Computed values

CuMg₆O₇ (R-3m, rhombohedral) by PBEsol -> volumetric mass density 4.075 g/cc, mean nearest-neighbour distance 2.103 Å, unit-cell parameter a 2.983 Å, length of lattice vector c 50.97 Å, ⟨d⟩ from the Cu site to its 6 NNs 2.119 Å
Al₃Cu (P4/mmm, tetragonal) by PBE -> volumetric mass density 3.978 g/cc, mean nearest-neighbour distance 2.670 Å, unit-cell parameter a 2.798 Å, length of lattice vector c 7.702 Å, ⟨d⟩ from the Cu site to its 12 NNs 2.684 Å
TaNbP2 (P3m1) by PBEsol -> volumetric mass density 7.433 g/cc, mean nearest-neighbour distance 2.401 Å, unit-cell parameter a 3.348 Å, length of lattice vector c 7.730 Å, ⟨d⟩ from the P site to its 4 NNs 2.419 Å
SnRbBr₂I (P4/mmm, tetragonal) by PBE -> volumetric mass density 3.768 g/cc, mean nearest-neighbour distance 3.213 Å, unit-cell parameter a 5.845 Å, length of lattice vector c 6.332 Å, ⟨d⟩ from the Sn site to its 6 NNs 3.004 Å
CdMnO₂ (P4/mmm, tetragonal) by PBE (remark: not the ground state) -> volumetric mass density 6.585 g/cc, mean nearest-neighbour distance 2.325 Å, unit-cell parameter a 3.288 Å, length of lattice vector c 4.650 Å, ⟨d⟩ from the Mn site to its 6 NNs 2.325 Å
Al₄NiAg₂Co (I4mm, tetragonal) by PBEsol -> volumetric mass density 6.717 g/cc, mean nearest-neighbour distance 2.561 Å, unit-cell parameter a 4.206 Å, length of lattice vector c 12.33 Å, ⟨d⟩ from the Ag site to its 12 NNs 2.732 Å
Cd₂SSe (R-3m, rhombohedral) by PBEsol -> volumetric mass density 6.656 g/cc, mean nearest-neighbour distance 2.739 Å, unit-cell parameter a 3.895 Å, length of lattice vector c 19.13 Å, ⟨d⟩ from the Cd site to its 6 NNs 2.757 Å
Zr₅CN₄ (I4/m, tetragonal) by r²SCAN -> volumetric mass density 7.091 g/cc, length of lattice vector c 4.605 Å, ⟨d⟩ from the Zr site to its 6 NNs 2.307 Å
OsZrBa₃O₇ (I4mm, tetragonal) by PBEsol -> volumetric mass density 7.519 g/cc, mean nearest-neighbour distance 2.204 Å, unit-cell parameter a 4.065 Å, length of lattice vector c 21.53 Å, first-shell ⟨d⟩ at the Ba site 2.840 Å
K2Li2Ta3NbO12 (R3) by PBEsol -> volumetric mass density 6.215 g/cc, mean nearest-neighbour distance 2.011 Å, unit-cell parameter a 5.535 Å, length of lattice vector c 27.79 Å, ⟨d⟩ from the K site to its 6 NNs 2.690 Å
2H-CuAlO₂ (P6₃/mmc, hexagonal) by PBE -> volumetric mass density 4.957 g/cc, mean nearest-neighbour distance 1.895 Å, unit-cell parameter a 2.882 Å, length of lattice vector c 11.41 Å, ⟨d⟩ from the Al site to its 6 NNs 1.925 Å; vs measured: a = 2.863, c = 11.314 Å (delafossite, 2H); CuAlO2 (rhombohedral, R-3m): density = 5.104 g/cm³ (X-ray)
TaWO₄ (P-6m2, hexagonal) by PBE+D3(BJ) -> volumetric mass density 9.901 g/cc, mean nearest-neighbour distance 2.066 Å, unit-cell parameter a 2.898 Å, length of lattice vector c 9.884 Å, ⟨d⟩ from the Ta site to its 6 NNs 2.063 Å
In₂B₃N₅ (C2, monoclinic) by PBEsol -> volumetric mass density 5.936 g/cc, mean nearest-neighbour distance 1.614 Å, unit-cell parameter a 8.140 Å, cell length b 4.815 Å, length of lattice vector c 5.712 Å, angle between the a and c axes of the conventional cell 123.9 deg
NbSi₆C₇ (R3m, rhombohedral) by PBE -> volumetric mass density 3.712 g/cc, mean nearest-neighbour distance 1.914 Å, unit-cell parameter a 3.125 Å, length of lattice vector c 54.81 Å, ⟨d⟩ from the Nb site to its 4 NNs 2.079 Å
Mg₂Si (Fm-3m, cubic) by PBEsol -> volumetric mass density 2.014 g/cc, mean nearest-neighbour distance 2.739 Å, unit-cell parameter a 6.324 Å, ⟨d⟩ from the Si site to its 8 NNs 2.739 Å; vs measured: density = 1.95 g/cm³, a = 6.39 Å (β, cubic, precipitate phase in Al-Mg-Si alloys)
In (R-3m, rhombohedral) by PBEsol -> volumetric mass density 7.430 g/cc, mean nearest-neighbour distance 3.142 Å, unit-cell parameter a 3.515 Å, length of lattice vector c 7.196 Å, ⟨d⟩ from the In site to its 6 NNs 3.142 Å; vs measured: In (face-centred tetragonal, I4/mmm): density = 7.3 g/cm³ (293.2 K)